the reaction Ru(chd)(CO)3* → Ru(CO)3* + chd* on Ru(0001) precovered with 5.0 O per nm², 1.59 nm² cell, chd: 1,3-cyclohexadiene by rev-vdW-DF2 (remark: this method missed its lab check on clean surfaces' barriers; the path may rise further; any barrier to entering the layer is left out; only an estimate, as no saddle converged) -> apparent activation energy relative to the gas-phase reactant -0.04 eV
reaction MoH2Cp2* → MoHCp2* + H* on Mo(110) precovered with 1.1 (Cp) per nm², surface cell area 1.75 nm² by RPBE//rev-vdW-DF2 (remark: the barrier may be far too high, as the path may not begin at the reactant's lowest pose; only an estimate, as no saddle converged) -> apparent activation energy relative to the gas-phase reactant -1.62 eV
the reaction Si2H6* → 2 SiH3* on Si-terminated tetragonal MoSi2(112) precovered with 7.3 O per nm², 1.24 nm² cell by rev-vdW-DF2 (remark: this method missed its lab check on clean surfaces' barriers; the layer has a lower arrangement that the search missed; the surface itself rearranges; counts from the reactant's rearranged layer; may include a further rebuilding of the surface; any barrier to entering the layer is left out; DFT didn't follow the whole path) -> apparent activation energy relative to the gas-phase reactant -0.04 eV
the reaction HCl* → Cl* + H* on Rh(111) precovered with 7.9 CO per nm², 1.01 nm² cell by rev-vdW-DF2 (remark: this method missed its lab check on clean surfaces' barriers; any barrier to entering the layer is left out) -> apparent activation energy relative to the gas-phase reactant -0.08 eV